DFT results

Cu2VTe2S2 (Cmm2) was studied in optB88-vdW, where its density of states within about 0.4 eV of the Fermi energy equals 0.494 states/eV per atom.

CsRbHOCl (P1) (+1.5% biaxial strain in the (001) plane, other dimensions held) was studied in hybrid DFT (HSE06) (remark: doubtful: the cell may not be fully relaxed; without LO-TO splitting), where its top zone-centre optical mode equals 3851 cm⁻¹.

Within hybrid DFT (HSE06), LaGeN2F (Cmcm) (-1.6% uniaxial strain along [100]) is found to have a computed minimum direct band gap of 2.636 eV, a total energy per atom referenced to zero strain of 1.582 meV per atom and a σ (uniaxial, tension positive) of -2.013 GPa.

Ru2RhAl3 (Cmmm) was studied in HISS+SOC, where its density of states within about 0.2 eV of the Fermi energy equals 0.241 states/eV per atom.

In2AlGaB2N6 (P1) (at 4.5 GPa) was studied in DFT-PBEsol, where its lowest q = 0 optical phonon frequency ν_opt (minus sign if imaginary) equals 116.2 cm⁻¹, its mean electronic dielectric constant ε_∞ equals 5.892 and its long-wavelength refractive index n_∞ averaged over polarisation directions equals 2.427.

Within optB88-vdW, Ca3AuN (Pm-3m) is found to have a lowest q = 0 optical phonon frequency ν_opt (minus sign if imaginary) of 69.60 cm⁻¹.

Cs3SO4Cl (P-43m) was studied in DFT (r2SCAN), where its computed band gap equals 4.40 eV.

Within DFT (LDA), MgZrCuZn (F-43m) is found to have a density of states within about 0.2 eV of the Fermi energy of 0.399 states/eV per atom and a mean Fermi speed of 6.101 10⁵ m/s.